First-principles data

HSE06@PBE run on orthorhombic tridymite (SiO2) (C2221), (110) surface, 4.3 Å film finished: IP = 9.73 eV; vs experiment: SiO2 (amorphous): ionisation energy = 9.4 eV
r2SCAN run on cubic boron monoarsenide(110) slab, 10.2 Å film finished: IP = 5.35 eV
PBEsol run on wurtzite AlP (P63mc), (10-10) surface, 10.0 Å film finished: IP = 5.71 eV
PBEsol run on ordered Cd0.5Zn0.5Se(11-20) slab (P3m1), 4.1 Å film finished: IP = 5.98 eV
r2SCAN run on CdHgZnTe3 (Imm2), (100) surface, 4.5 Å film finished: IP = 5.37 eV
PBE0@PBE run on monoclinic zirconium(IV) oxide(001) slab, 5.2 Å film finished: IP = 8.69 eV
PBEsol run on orthorhombic lanthanum rhodium oxide(001) slab, 5.4 Å film finished: IP = 4.36 eV
SCAN run on Rb3Bi, (0001)-oriented slab, about 12 Å thick, with Cs for the outermost Rb finished: IP = 1.94 eV
revPBE run on ZnSe (zinc monoselenide), (110)-oriented slab, about 10 Å thick, with S for the outermost Se finished: IP = 5.55 eV
LDA run on SnPtS4 (Imma), (110) surface, 5.1 Å film finished: IP = 5.83 eV
PBE run on ordered Bi2S1.5Te1.5, two-dimensional crystal finished: IP = 5.56 eV
LDA run on ordered PbSe0.5Te0.5(11-20) slab (R-3m), 4.4 Å film finished: IP = 4.91 eV
revPBE run on Rb2PdC2(11-20) slab (P-3m1), 8.0 Å film finished: IP = 2.52 eV
PBEsol+D3 run on ordered InSe0.5S0.5(100) slab (Pmn21), 6.0 Å film finished: IP = 5.30 eV
LAK run on CdBe4Se5(100) slab (I-4m2), 7.4 Å film finished: IP = 5.39 eV
PBEsol run on ordered Sn0.2Ge0.8Se0.2Te0.8(11-20) slab (R3m), 8.4 Å film finished: IP = 4.64 eV
PBEsol run on B2NAs(010) slab (C2/m), 5.3 Å film finished: IP = 5.21 eV
TPSS run on NaSnP (P63mc), (11-20) surface, 7.9 Å film finished: IP = 3.67 eV
PBE run on ilmenite-type lithium metaniobate(0001) slab, 18.9 Å film finished: IP = 6.71 eV
PBE+D3 run on ordered K0.4Na0.6Cl(100) slab (I4/mmm), 8.4 Å film finished: IP = 6.03 eV
HSE06@PBE run on ordered Mg0.5Zn0.5O, (110)-oriented slab, about 8 Å thick ({100} on the underlying cubic axes), with Sn for the outermost Zn finished: IP = 5.82 eV
HSE06 run on AlN (aluminium nitride), two-dimensional crystal finished: IP = 6.13 eV
r2SCAN+rVV10 run on GeSb2Se2Te2 (R3m), two-dimensional crystal, 2 layers (remark: doubtful) finished: IP = 5.75 eV
vdW-DF2 run on ordered Sn0.5Ge0.5Bi2Te4 (Cm), two-dimensional crystal, 1 layer (remark: doubtful) finished: IP = 5.33 eV
WC run on perovskite MgGeO3 (Pnma), (001) surface, 5.0 Å film finished: IP = 6.17 eV
HSE06@PBE run on 3C-carborundum(110) slab (F-43m), 6.2 Å film, hydrogen-capped finished: IP = 5.78 eV
HSE06@PBE run on 3C-gallium monophosphide(110) slab, 11.7 Å film finished: IP = 5.76 eV; vs experiment: ionisation energy = 5.98 eV (single crystal, (110) face, 1x1 surface)
PBE run on Li2GeWO6(11-20) slab (R-3), 7.6 Å film finished: IP = 7.31 eV
r2SCAN run on ordered W0.5Mo0.5Se2 (Pmma), two-dimensional crystal, 3 layers finished: IP = 5.10 eV
revPBE run on Hf2TiS6, neutral antisite Hf on the Ti sublattice (Hf_Ti) in a sheet, 36-atom cell finished: IP = 6.04 eV
revPBE+D3(BJ) run on InGaAlN3(100) slab (P21), 4.9 Å film finished: IP = 4.77 eV
HSE06@PBE run on LaYO3 (lanthanum yttriate) (R32), (10-10) surface plane, 5.2 Å film finished: IP = 5.21 eV